Calculated properties

Within r2SCAN, K2Li2Zn3S5 (I-4) is found to have a D_calc of 2.84 g/cm^3, an energy above the convex hull of competing phases of 33 meV/atom and a cohesion energy of 3.23 eV per atom.

Within r2SCAN, ThZrMn18Co20 (I4/m, no. 87) is found to have a cell volume per atom of 12.2 Å^3/atom.

orthorhombic Zr2WO4(PO4)2 was studied in r2SCAN, where its net magnetization equals 0.00 μB per atom.

SrCa2GeI2 (C2/m, no. 12) was studied in G0W0 with spin-orbit coupling, where its theoretical E_gap equals 1.49 eV.

The (103) face of La3Mo2N6 (I4/mmm, no. 139) was studied in r2SCAN, where its surface energy σ equals 1.30 J/m².

He(i) in TiTa2ZnC2 (P6_3/mmc, no. 194) was studied in r2SCAN, where its binding energy E_b of one inserted He atom equals -1.71 eV, its V(host + one He atom) − V(host) equals 5.6 Å^3 and its net spin moment change of the simulation cell after inserting one helium atom equals 0.00 μ_B.

PdZr8SbAs3Te8 (R-3m) was studied in r2SCAN, where its E_form equals -1.07 eV per atom.

Within r2SCAN, Li2Mg2O3 (R-3m, no. 166) is found to have a D_calc of 3.04 g/cm^3, an energy above the convex hull of competing phases of 27 meV/atom and a cohesion energy of 4.68 eV per atom.

BeSi4O9 (P-1, no. 2) was studied in HSE06, where its cell volume per atom equals 13.4 Å^3/atom.

Pr2TeSe2 (Pnma) was studied in r2SCAN (remark: 4f moments left out), where its net magnetization equals 0.00 μB per atom.

He(i) in YPdCu4 (F-43m, no. 216) was studied in r2SCAN (remark: in a cell of 24 atoms), where its binding energy E_b of one inserted He atom equals -2.85 eV and its V(host + one He atom) − V(host) equals 10.7 Å^3.

The (0001) face of Li2Ba2AgAsTe2 (P6_3/mmc, no. 194) was studied in r2SCAN, where its valence band maximum below the vacuum level equals 3.77 eV.

The (100) surface of Cs2CaLu4Te8 (Pmma) was studied in HSE06, as a correction to r2SCAN+rVV10, where its IP (HSE06) equals 1.35 eV and its depth of the HSE06 conduction band edge below the vacuum level at the most stable surface equals -0.32 eV.

Within HSEsol, SrTh3CN3 (Pm-3m, no. 221) is found to have a net magnetization of 0.00 μB per atom.

Within r2SCAN, NaIrS2 (P-3m1, no. 164) is found to have a D_calc of 6.46 g/cm^3, an energy above the convex hull of competing phases of -68 meV/atom and a cohesion energy of 4.39 eV per atom.

Va(Tl) (q = 0) in CsTlBr4 (P2_1/c, no. 14) (Tl-rich) was studied in r2SCAN+rVV10, where its formation energy E_f equals 3.42 eV.